HfZnCuLiS$_4$ (P222, #16), uniaxially strained by -2% along [010] / HSE06 / volume 20.6 Å³/atom
TaScBa$_2$O$_6$ (P4/mmm, #123) / r²SCAN / volume 14.1 Å³/atom
hafnium monosilicide (Fm-3m, #225) / WC / density of states within about 0.2 eV of the Fermi level 0.284 states/eV per atom / mean Fermi velocity 4.304 10⁵ m/s
In$_9$ScCa$_2$ (I4/mmm, #139) / PBEsol / density of states within about 0.4 eV of the Fermi level 0.482 states/eV per atom